Simulation summary

crystal	system	functional	remark	maximum total electron-impact ionization cross section [Å²]
gaseous CaS	name: calcium monosulfide	binary-encounter-Bethe (BEB) theory on G0W0 levels//ωB97X-D3(BJ)	this method missed its lab check	14.0